Task: estimate the DFT-HSE06 result for vanadium (V, which isn't a vacancy) on Si's site next to interstitial F in 4H-SiC [P63mc] (4H polytype, charge +1, spin 1/2, on the quasi-cubic site of Si, about C1 symmetry, nucleus: Si with 4 C at 1.87 to 1.89 Å, 3.22 Å from the atom with the most spin) (remark: the isotropic part lacks core polarization).
Answer: isotropic ²⁹Si hyperfine parameter A_iso -9.76 MHz and ²⁹Si anisotropic hyperfine parameter b (with A∥ = a + 2b) -0.58 MHz

Task: estimate the PBEsol on HSE06 geometries result for the Bi_Si defect in diamond cubic Si [Fd-3m] (charge 0, spin 1/2, about Td symmetry, nucleus: Si with 4 Si at 2.36 Å, 6.8 Å from the atom with the most spin, mean of 4 alike) (remark: the cell is far too small for this state; the isotropic part lacks core polarization).
Answer: isotropic ²⁹Si hyperfine parameter A_iso -8.14 MHz and ²⁹Si anisotropic hyperfine parameter b (with A∥ = a + 2b) -0.10 MHz